Calculated properties

HISS predicts that a Ga vacancy near the interface of Al2O3 on As-terminated In0.5Ga0.5As(001) (5.4 Å into the In0.5Ga0.5As from interface 1, the upper As-terminated (001) face of In0.5Ga0.5As against Al2O3, at a site bonded to 4 As) (remark: one site in one model; a metastable level in HSE06; the defect moves or rebonds away from this site; the same calculation in HSE06 missed its lab check) has a +3/+2 trap level above the In0.5Ga0.5As valence band edge of 0.30 eV.